Simulation summary

We ran PBEsol on the (110) surface of TiRuRhAl (F-43m) (4.3 Å film) and found that its WF is 4.7 eV.

When a (10-11) surface slab of PtRh (about 9 Å thick ({533} on the underlying cubic axes), with Ag for the outermost Pt) is calculated with OFR2, the WF is 4.7 eV.